Calculated properties

At the MACE-MPA-0 (machine-learned potential) level, tetragonal CdPbSSe (P4/mmm) shows an elastic constant C44 of 18.50 GPa, a Poisson's ratio (Hill average) of 0.288, a longitudinal speed of sound in a polycrystal of 3.433 km/s, a transverse speed of sound in a polycrystal of 1.872 km/s and an elastic Debye temperature of 210.9 K.
At the PBEsol level, trigonal AlGa2In3As6 (P3m1) shows an elastic constant C44 of 25.30 GPa, a Poisson's ratio (Hill average) of 0.284, a Vickers hardness (empirical estimate) of 4.646 GPa, a longitudinal speed of sound in a polycrystal of 4.417 km/s, a transverse speed of sound in a polycrystal of 2.426 km/s and an elastic Debye temperature of 273.8 K.